DFT results

Crystal & Symmetry & System & Functional & V/N [A^3/atom] \\
\hline
ordered W$_{0.5}$Mo$_{0.5}$Te$_2$ & P$\bar{6}$m2 & at a pressure of 4.5 GPa & optB88-vdW & 24 \\
zinc blende hafnium monocarbide & F$\bar{4}$3m & - & DFT (LDA) & 15 \\